{"compound": "tetragonal NiTa2H2", "space_group": "No. 139", "method": "r²SCAN", "frequency of the highest optical mode at q = 0 neglecting LO–TO splitting [cm^-1]": 1375, "minimum optical vibrational frequency [cm^-1]": 98, "in-phase vibration frequency of H and its periodic replicas [cm^-1]": 1262}
{"compound": "monoclinic MgCaBr4", "space_group": "No. 10", "method": "r2SCAN+rVV10", "frequency of the highest optical mode at q = 0 neglecting LO–TO splitting [cm^-1]": 278, "frequency of the most intense Raman mode in the 120–400 cm⁻¹ range [cm^-1]": 143, "scattering efficiency S of the strongest band at Raman shifts from 120 to 400 cm⁻¹ [10⁻⁹ per cm and steradian]": 132.3, "total Raman scattering efficiency in the 120–400 cm⁻¹ range (excluding LO modes) [10⁻⁹ per cm and steradian]": 165.6, "Raman area ratio A_peak/A_total (strongest peak within 120–400 cm⁻¹ over full spectrum) [%]": 72}